DFT results

amorphous In-Ga-Zn oxide (In:Ga:Zn = 4:2:3), O atom (bonded to 1 In and 2 Ga; 3.28 Å from the defect) at an O vacancy (charge 0; the missing O was bonded to 2 In and 2 Ga; nearest metals Ga at 1.5 Å, Ga at 1.9 Å, In at 2.4 Å, In at 2.5 Å and Zn at 3.5 Å); r2SCAN (remark: not checked against measurements; a learned potential made the glass; it may ionize in a larger cell; with the core hole its sign may differ); initial-state contribution to the O 1s binding energy shift from the average over O atoms in the defect-free film 0.43 eV; O 1s binding energy shift in the initial-state approximation, relative to the same atom without the defect -0.07 eV
low-density amorphous InGaZnO$_4$ (5.24 g/cm³), O atom (neighbours Ga at 1.83 Å (which has 4 O), Ga at 1.85 Å (4 O), Zn at 1.94 Å (4 O)), defect-free, melt-quenched sample 6; r2SCAN (remark: not checked against measurements; a learned potential made the glass); initial-state contribution to the O 1s binding energy shift from the average over O atoms in the defect-free film -0.07 eV